{"compound": "InGaZnO4 (amorphous, low density, 5.53 g/cm³)", "system": "Ga atom (bonded to 4 O; 3.29 Å from the defect) at interstitial H (charge -1; as H on metal; nearest metals Zn at 1.7 Å, Zn at 1.7 Å, Ga at 3.3 Å, Zn at 3.5 Å and In at 3.7 Å)", "method": "HSE06 on r2SCAN geometries", "remark": "such values missed their lab check; a learned potential made the glass; usually not the lowest form at this charge", "⁷¹Ga quadrupolar coupling constant C_Q [MHz]": 18.4}